Simulation summary

According to r2SCAN, rhombohedral ScIn₃AlN₅ (R3m, no. 160) (uniaxial [11̄00] strain of +3%) has an energy relative to the unstrained cell of 6.506 meV/atom and a uniaxial stress, positive in tension of 4.923 GPa. At the MACE-MPA-0 (machine-learned potential) level, titanium dioxide-B (+0.75% shear deformation between [001] and [010]) shows an energy relative to the unstrained cell of 0.138 meV/atom and a shear stress of 0.480 GPa. At the r2SCAN level, zinc-blende aluminum arsenide (F4̄3m, no. 216) (biaxially strained by +1.5% in the (001) plane) shows an energy relative to the unstrained cell of 3.728 meV/atom and a mean in-plane stress, positive in tension of 1.718 GPa. At the PET-OMat-S (machine-learned potential) level, Cd2Zn3Se3Te2 (R3m) (-1% biaxial strain in the (11-20) plane) shows an energy relative to the unstrained cell of 1.477 meV/atom and a mean in-plane stress, positive in tension of -0.844 GPa. At the optB88-vdW level, tetragonal Mg₂PbSiSb₄ (I4̄, no. 82) (biaxially strained by -0.8% in the (001) plane) shows an energy relative to the unstrained cell of 0.616 meV/atom and a mean in-plane stress, positive in tension of -0.362 GPa. According to GFN1-xTB (tight binding), diamond (carbon) (biaxially strained by -1.5% in the (110) plane) has an energy relative to the unstrained cell of 11.11 meV/atom and a mean in-plane stress, positive in tension of -21.85 GPa. At the TM level, Hf3ZrO8 (P-4m2) (-0.75% biaxial strain in the (100) plane) shows an energy relative to the unstrained cell of 1.376 meV/atom and a mean in-plane stress, positive in tension of -2.369 GPa. At the LDA level, tetradymite-type Sb₂SeTe₂ (R3̄m, no. 166) (+4.5% shear deformation between [11̄00] and [0001]) shows an energy relative to the unstrained cell of 4.522 meV/atom and a shear stress of 0.955 GPa. At the r2SCAN level, CuSn2GaO4 (C2/m) (+1% uniaxial strain along [001]) shows an energy relative to the unstrained cell of 0.736 meV/atom and a uniaxial stress, positive in tension of 1.669 GPa. At the SCAN level, 4H-germanium (biaxially strained by +3.6% in the (112̄0) plane) shows an energy relative to the unstrained cell of 28.04 meV/atom and a mean in-plane stress, positive in tension of 5.291 GPa. At the r2SCAN level, BeTe (F-43m) (-1% uniaxial strain along [001]) shows an energy relative to the unstrained cell of 0.573 meV/atom and a uniaxial stress, positive in tension of -0.789 GPa. According to PBEsol, orthorhombic perovskite bismuth indate (Pna2₁, no. 33) (biaxially strained by +0.5% in the (010) plane) has an energy relative to the unstrained cell of 0.359 meV/atom and a mean in-plane stress, positive in tension of 0.812 GPa.